crystal	symmetry	case	theory	result
PtSnGe2As4	I-42m	(102) surface	r2SCAN+rVV10	specific surface energy 0.45 J/m²
Li3CuO2	P42/mcm	-	DFT (r2SCAN)	elastic shear modulus 52 GPa; Young's modulus of elasticity 130 GPa